DFT results

- Zn2CdGe3As6 [C2]: SCAN (remark: doubtful: it includes the strain energy of another functional's geometry) formation energy -0.12 eV atom⁻¹
- SnSiGe3 [C2/m]: PET-OMAD-S (machine-learned potential) formation energy 0.04 eV atom⁻¹
- NiAlW2 [Pmm2, No. 25]: MACE-MPA-0 (machine-learned potential) formation energy 0.03 eV atom⁻¹
- Cu2LiTlBr4 [I222, No. 23]: DFT-LDA (remark: doubtful: it includes the strain energy of another functional's geometry) formation energy -0.82 eV atom⁻¹
- Pt3Te4Se2 [R3, No. 146]: rev-vdW-DF2 formation energy -0.37 eV atom⁻¹
- CsSr2F5 [I4/mmm]: rev-vdW-DF2 formation energy -3.63 eV atom⁻¹
- Al2InBSb4 [P3m1, No. 156]: GGA-PBEsol formation energy 0.20 eV atom⁻¹
- CoPSe [P2_13, No. 198]: OFR2 formation energy -0.53 eV atom⁻¹
- Sc5ZrC3 [Cm, No. 8]: GGA-PBEsol formation energy -0.53 eV atom⁻¹
- ScRh2Ag [P4/mmm]: r²SCAN formation energy -0.46 eV atom⁻¹
- ZnMoBa2N [P4/mmm, No. 123]: DFT-LDA (remark: doubtful) formation energy -0.23 eV atom⁻¹
- InSb3STe2Se3 [Cm, No. 8]: r2SCAN+D3(BJ) formation energy -0.33 eV atom⁻¹
- RhAgCs2Cl6 [Fm-3m, No. 225]: r²SCAN formation energy -1.43 eV atom⁻¹
- SrO2 [Immm, No. 71]: r²SCAN formation energy -2.08 eV atom⁻¹; vs experiment: SrO2 (I4/mmm): formation enthalpy -156.4 kcal/mol (single crystal, 298 K)
- BiCdKCl6 [P312, No. 149]: r²SCAN formation energy -1.50 eV atom⁻¹
- Rh3P3I5Cl [P31m, No. 157]: PET-MAD-S 1.6+D3(BJ) (machine-learned potential) formation energy -0.55 eV atom⁻¹
- ZrPd2Ga [Fm-3m]: PET-OMat-S (machine-learned potential) formation energy -0.72 eV atom⁻¹
- CdSnAsSb [I212121]: vdW-DF-C09 (remark: doubtful: it includes the strain energy of another functional's geometry) formation energy 0.03 eV atom⁻¹
- Ga5N3As2 [R3m]: DFT-LDA (remark: doubtful: it includes the strain energy of another functional's geometry) formation energy -0.28 eV atom⁻¹
- Au3CuBa4 [P-6m2, No. 187]: HSE formation energy -0.50 eV atom⁻¹
- Cd2BaS3 [Immm, No. 71]: DFT-LDA formation energy -1.08 eV atom⁻¹
- Ca4TaNbAs6 [C2]: revTPSS (remark: doubtful: it includes the strain energy of another functional's geometry) formation energy -0.73 eV atom⁻¹
- SnIn2CdAs4 [I-42m, No. 121]: DFT-LDA (remark: doubtful: it includes the strain energy of another functional's geometry) formation energy -0.14 eV atom⁻¹
- Li2RbCsCl4 [Amm2, No. 38]: MS1 formation energy -2.02 eV atom⁻¹